Calculated properties

r²SCAN+rVV10 shifted to the HSE06 gap run on C26H36N2O2 [#2] finished: direct-transition absorption onset at α = 1 × 10⁴ cm⁻¹ = 4.68 eV, calculated optical absorption onset relative to Eg = 0.04 eV, direct-transition absorption onset at α = 10 × 10⁴ cm⁻¹ = 4.84 eV, α_direct at λ = 589 nm = 0.00 per μm, maximum theoretical PV efficiency for a 0.5-micrometer-thick absorber (direct absorption only) = 0.0 %